Ga2Al2NP3 (R3m), (11-20) surface, 7.3 Å film by mBEEF => computed min. direct gap 2.168 eV
BaPbAl4O8 (Pm, No. 6) by SCAN (remark: doubtful) => CBM effective mass 4.27 m0
Mo5S7SeTe2 (Cm, No. 8) by SevenNet-l3i5+D3(BJ) (machine-learned potential) => G_Hill 22.10 GPa, polycrystalline Young's modulus (Hill) 59.40 GPa, Poisson's ratio from the Hill-averaged bulk and shear moduli 0.344
CoCu2Al4(11-20) surface (R-3m, No. 166), 4.1 Å thin film by r2SCAN+rVV10 (remark: doubtful: it includes the strain energy of another functional's geometry) => surface formation energy 1.6 J/m^2